Simulation summary

When B2 AlPd is calculated with PBEsol, the density of states within about 0.2 eV of the Fermi energy is 0.315 states/eV per atom and the average Fermi velocity is 10.48 10⁵ m/s. When Co2BaAs2 in I4/mmm, tetragonal is calculated with LDA, the density of states within about 0.2 eV of the Fermi energy is 0.970 states/eV per atom. We ran vdW-DF on In3PAs2 in P-3m1, trigonal (remark: doubtful) and found that its density of states within about 0.2 eV of the Fermi energy is 0.587 states/eV per atom. When LuAu2 in P6/mmm (+3.6% uniaxial strain along [0001]) is calculated with r²SCAN, the density of states within about 0.2 eV of the Fermi energy is 0.533 states/eV per atom, the average Fermi velocity is 6.398 10⁵ m/s and the uniaxial tensile stress (negative in compression) is 2.934 GPa.